{"formula": "K3AlGa2O6", "sg": "C2/m", "xc": "CAM-B3LYP", "volume [Å³ per atom]": 11.8}